Calculated properties

Q: What does DFT-PBEsol give for the SnCs$_{2}$Cl$_{2}$At$_{2}$(100) surface [I4/mmm, no. 139] (5.6 Å film)?
A: The conduction band minimum below the vacuum level is 2.5 eV.

Task: estimate the rVV10 result for a 2D form of Ca$_{2}$HgBr$_{6}$ (calcium mercury bromide) [C2/m, no. 12] (2 layers).
Answer: conduction band minimum below the vacuum level 5.3 eV

Q: What does PBEsol+D3(BJ) give for a 2D form of SrS$_{2}$O$_{6}$ (strontium dithionate) [R3, no. 146] (2 layers)?
A: The conduction band minimum below the vacuum level is 2.2 eV.

Task: estimate the HSE06+D3(BJ) result for a 2D form of Hf$_{2}$ZrSnS$_{8}$ (hafnium zirconium tin sulfide) [C2/m, no. 12] (1 layer).
Answer: conduction band minimum below the vacuum level 5.4 eV

Q: What does DFT-PBEsol give for the Pb$_{4}$MgS$_{2}$Se$_{3}$(11$\bar{2}$0) surface [R3m, no. 160] (4.2 Å film) (remark: doubtful: the cells may differ in a second way, such as a distortion that only some of them made, so their differences needn't come from the stated change)?
A: The conduction band minimum below the vacuum level is 3.1 eV.

Task: estimate the DFT (r2SCAN) result for the monoclinic ordered Rb0.2K0.8F(100) surface [C2/m, #12] (11.0 Å film).
Answer: conduction band minimum below the vacuum level 0.8 eV

Task: estimate the DFT (LDA) result for a 2D form of Ga$_{2}$TeS [P$\bar{3}$m1, no. 164] (4 layers).
Answer: conduction band minimum below the vacuum level 5.0 eV

Task: estimate the HISS+SOC result for the zircon-type lutetium orthovanadate(100) surface [I4$_{1}$/amd, no. 141] (7.0 Å film).
Answer: conduction band minimum below the vacuum level 3.7 eV